Computed values

1. SnBiSbSe<sub>4</sub> (space group R3m), neutral tin-on-selenium antisite defect (Sn<sub>Se</sub>) (next to 3 Bi and 3 Sb), 28-atom cell, from the pure elements: SCAN (remark: doubtful: it includes the strain energy of another functional's geometry) formation energy 1.75 eV
2. Ru2Al3 (space group I4/mmm): r2SCAN unit-cell parameter a 3.075 angstrom, unit-cell parameter c 14.30 angstrom
3. SnSSe (space group P1): PBEsol (remark: doubtful) unit-cell parameter c 8.198 angstrom
4. B2 FeCo: LDA net magnetic moment μ 2.30 μ_B/atom; vs lab value: saturation moment per atom = 2.4 μB (nearly complete atomic order)
5. Zr4CAs4 (space group I4/mmm), (100) surface, 9.3 Å film: PBE electron affinity χ 4.17 eV
6. FeCo<sub>2</sub>Ni<sub>2</sub> intermetallic (space group C2/m): PBEsol heat of formation 0.00 eV atom⁻¹
7. TaWSe<sub>2</sub>Te<sub>2</sub> (space group P-6m2), aluminum atom occupying a tungsten lattice site (Al<sub>W</sub>), 1 in 4: SevenNet-l3i5 (machine-learned potential) (remark: doubtful: it includes the strain energy of another functional's geometry) substitutional energy 0.73 eV
8. tantalum tin telluride TaSnTe<sub>4</sub> (space group P2/m), two-dimensional crystal, 1 layer: rVV10 work function Φ 5.20 eV
9. SiGe (space group Pmc21), neutral Si vacancy (next to 3 Ge and 1 Si), 24-atom cell, Ge-rich: LDA formation energy 2.77 eV
10. spinel MgGa<sub>2</sub>O<sub>4</sub>, neutral gallium-on-magnesium antisite defect (Ga<sub>Mg</sub>), 28-atom cell, from the pure elements: PBEsol (remark: doubtful: it includes the strain energy of another functional's geometry) formation energy 3.70 eV
11. BaBiO2Cl (space group Cmcm), (100) surface, 5.8 Å film: MACE-MPA-0 (machine-learned potential) E<sub>surf</sub> 0.63 J/m^2
12. monoclinic Al2GaInO6 (space group Cm): PBE+D3(BJ) effective mass of electrons 0.29 m₀
13. KCaCO<sub>3</sub>F (space group P-6m2), (11-20)-oriented surface, 10.3 Å film: SevenNet-l3i5 (machine-learned potential) E<sub>surf</sub> 0.42 J/m^2
14. scandium indium aluminum nitride Sc<sub>2</sub>InAl<sub>2</sub>N<sub>5</sub> (space group C2/m): SevenNet-l3i5 (machine-learned potential) volume 10.7 Å³/atom
15. titanium bismuth aluminum oxide TiBi<sub>2</sub>AlO<sub>6</sub> (space group R-3), (11-20)-oriented surface, 5.5 Å film: PBEsol electron affinity χ 3.50 eV
16. ordered Sr<sub>0.5</sub>Ca<sub>0.5</sub>H<sub>2</sub> (space group Pmc2<sub>1</sub>), (010)-oriented surface, 13.9 Å film: PBEsol film thickness t from the outermost nuclear positions 12.37 angstrom, min. internuclear distance 2.239 angstrom